DFT results

Formula & Space group & Theory & Net magnetic moment [μB/atom] \\
\hline
PtAlNbO$_6$ & P1 & r²SCAN & 0.00 \\